| compound | symmetry | theory | bulk modulus B [GPa] |
|---|---|---|---|
| Pr12Ni6Sb | Im-3 | r2SCAN+rVV10 | 49 |
| Ru15PtB24 | P3m1 | DFT (r2SCAN) | 311 |
| Ag3SbS4 | I-42m | DFT (r2SCAN) | 54 |
| Bi3Sb | R3m | DFT (r2SCAN) | 30 |
| TaRu3 | Pm-3m | DFT (r2SCAN) | 299 |
| Hf2BiN | P63/mmc | DFT (r2SCAN) | 148 |
| DyBiBr6 | R3 | r2SCAN+rVV10 | 12 |
| Na2Cu4S3 | C2/m | DFT (r2SCAN) | 56 |
| TiNiAs2 | Pnma | DFT (r2SCAN) | 132 |
| CaNi2Zn3 | P6/mmm | DFT (r2SCAN) | 98 |
| LuHfRu2 | Fm-3m | DFT (r2SCAN) | 175 |
| Sr6CdZr(BO3)6 | R-3 | DFT (r2SCAN) | 77 |